diamond cubic silicon, complex of a carbon substitutional and cobalt in an interstitial position, charge 0, spin 1/2, about C2v symmetry, nucleus: Si with 4 Si at 2.36 to 2.44 Å, 4.7 Å from the atom with the most spin, mean of 2 alike
functional: r²SCAN on HSE06 geometries
remark: the isotropic part lacks core polarization
isotropic ²⁹Si hyperfine coupling a: 8.97 MHz
axial ²⁹Si hyperfine coupling b (A∥ = a + 2b): -0.04 MHz

alpha-quartz SiO2 [P3221], C on Si's site next to P on Si's site, charge 0, spin 1/2, about C1 symmetry, nucleus: Si with 4 O at 1.61 to 1.63 Å, 2.7 Å from the atom with the most spin
functional: r²SCAN on HSE06 geometries
remark: this charge is never the stable one; the isotropic part lacks core polarization
isotropic ²⁹Si hyperfine coupling a: -4.12 MHz
axial ²⁹Si hyperfine coupling b (A∥ = a + 2b): -1.44 MHz

4H-SiC [P63mc], interstitial H, 4H polytype, charge 0, spin 1/2, about C3v symmetry, nucleus: Si with 4 C at 1.88 to 1.89 Å, 3.95 Å from the atom with the most spin, mean of 3 alike
functional: DFT-HSE06
remark: this charge is never the stable one; the isotropic part lacks core polarization
isotropic ²⁹Si hyperfine coupling a: -29.4 MHz
axial ²⁹Si hyperfine coupling b (A∥ = a + 2b): -3.42 MHz

beta-Si3N4 [P63/m], Ti on Si's site next to a vacancy of N, charge 0, spin 1/2, on the N site with 3 Si at a mean 1.73 Å, about Cs symmetry, nucleus: Si with 3 N at 1.73 to 1.77 Å, 2.66 Å from the atom with the most spin
functional: PBEsol on HSE06 geometries
remark: the isotropic part lacks core polarization
isotropic ²⁹Si hyperfine coupling a: -164 MHz
axial ²⁹Si hyperfine coupling b (A∥ = a + 2b): -13.4 MHz